compound; system; functional; remark; result
dangling bond on a Si atom bonded to three N, with H added, near the interface of Si3N4 on GaN(1-100); a-Si3N4 side of interface 1, d = 4.5 Å; HSE06; "one site in one model; the glass itself may hold the carrier; a lower structure may be missing; involves a charge at which the stack's own anions bond to each other; this method missed its lab check"; "(+2/+1) charge transition level above the VBM of GaN 0.91 eV; (+2/0) charge transition level above the VBM of GaN 0.92 eV"
interstitial H near the SiO2/GaN(1-100) interface; 3.5 Å deep in the amorphous SiO2 measured from interface #2, number of bonds: 1 to O for charge +1 e, 1 to Si for charge -1 e; r2SCAN; "one site in one model; its depth differs with its charge; the same calculation in HSE06 missed its lab check"; (+1/-1) charge transition level above the VBM of GaN 2.35 eV